Calculated properties

We ran r2SCAN+rVV10 on a surface Ir atom (bonded to 9 Ir, and to C and Co of the adsorbate; 0.1 Å above the adsorbate-free surface's top heavy atom) beside intact adsorbed CoCp2 on bare Ir(111) (coverage 0.98 per nm²) (remark: partly dissociated, with a bond stretched by over 18%; may be in another magnetic state) and found that its shortest bond length Ir-Ir is 2.70 Å, its longest bond length Ir-Ir is 2.75 Å, its bond length Ir-C (to the adsorbate) is 2.48 Å and its bond length Ir-Co (to the adsorbate) is 2.89 Å.